Computed values

Crystal; System; Functional; Remark; Calculated mean energy of the lowest minority-spin impurity band in the gap (above the valence band edge) [eV]; Calculated bottom of the lowest minority-spin impurity band in the gap (above the valence band edge) [eV]; Calculated top of the lowest minority-spin impurity band in the gap (above the valence band edge) [eV]; Filling fraction of the lowest-lying minority-spin impurity band within the gap [%]; Share on N of the lowest minority-spin impurity band in the gap [%]; Contribution of the neighbors of N to the lowest minority-spin impurity band in the gap [%]
4H-SiC:N (P63mc, 1.56% of Si sites, [N] = 7.6×10²⁰ cm⁻³); periodic array of neutral dopants, site beside 4 C (quasi-cubic), at the undoped r2SCAN lattice, site symmetry m, no spin-orbit coupling; HSE06 on r²SCAN geometries; "not checked against measurements; another form is close in energy, and other methods may prefer it; the valence band edge is ill-defined"; 0.34; 0.13; 0.52; 100; 20; 24